{"formula": "single adsorbed copper atom on (110)-oriented molybdenum strained 1.5% in biaxial tension", "xc": "DFT-PBEsol", "remark": "the same calculation in r2SCAN+rVV10 missed its lab check on metal adatoms", "adsorption energy relative to the free atom (negative = bound) [eV]": -3.742}
{"formula": "W/Ru(0001) (single W adatom, 0.25 ML S)", "xc": "DFT-PBEsol", "remark": "the same calculation in r2SCAN+rVV10 missed its lab check on metal adatoms; the added element's arrangement is assumed", "adsorption energy relative to the free atom (negative = bound) [eV]": -7.380}
{"formula": "single Co adatom on Co(0001) at +1.5% biaxial strain", "xc": "r2SCAN+rVV10", "remark": "this method missed its lab check on metal adatoms", "adsorption energy relative to the free atom (negative = bound) [eV]": -3.979}
{"formula": "single ruthenium adatom on Cu(111) whose surface layer is a quarter Al", "xc": "r2SCAN+rVV10", "remark": "this method missed its lab check on metal adatoms; functionals disagree on its spin; the added element's arrangement is assumed", "adsorption energy relative to the free atom (negative = bound) [eV]": -3.749}
{"formula": "isolated Ir atom on Cl–Si(111) with one Cl bonded to every outermost Si atom", "xc": "r2SCAN+rVV10", "remark": "this method missed its lab check on metal adatoms; it lies within the top layers, so is no ordinary adatom; may depend on the cell and k-mesh", "adsorption energy relative to the free atom (negative = bound) [eV]": -5.710}
{"formula": "isolated aluminum atom adsorbed on the graphene basal plane", "xc": "rev-vdW-DF2", "remark": "the same calculation in r2SCAN+rVV10 missed its lab check on metal adatoms", "adsorption energy relative to the free atom (negative = bound) [eV]": -1.105}
{"formula": "a single Pt adatom on Pt(100)", "xc": "DFT-PBEsol", "remark": "the same calculation in r2SCAN+rVV10 missed its lab check on metal adatoms", "adsorption energy relative to the free atom (negative = bound) [eV]": -5.949}
{"formula": "a single Cu adatom on Ta(110) with Ag in a quarter of its top layer", "xc": "r2SCAN+rVV10", "remark": "this method missed its lab check on metal adatoms; the added element's arrangement is assumed", "adsorption energy relative to the free atom (negative = bound) [eV]": -3.881}